Simulation summary

formula & symmetry & method & relative energy of the half-Heusler form by the RPA [meV per atom] & absolute RPA energy difference from the half-Heusler form [meV per atom] \\
\hline
intermetallic LiZrGa & P4/nmm & the RPA on a second structure type (on r²SCAN's orbitals) & 309 & 309 \\